| Formula | Case | Method | Remark | Lowest segregation energy E_seg,min with respect to the most stable solute site in bulk Ru (negative if bound) [eV] |
|---|---|---|---|---|
| Sc at the (10-11)[1-210] symmetric tilt grain boundary in hcp Ru | solute concentration per unit boundary area: 1.52 nm⁻² | GGA-PBEsol | the same calculation in r2SCAN missed its lab check | -0.49 |